DFT results

Q: What does r2SCAN meta-GGA give for the (12-38) surface of MnFe6Co (R-3m)?
A: The surface energy is 2.51 J/m².

Q: What does r2SCAN meta-GGA give for the (20-1) facet of Sc3NiSi3 (C2/m, monoclinic) (treated as non-magnetic)?
A: The surface energy is 1.26 J/m².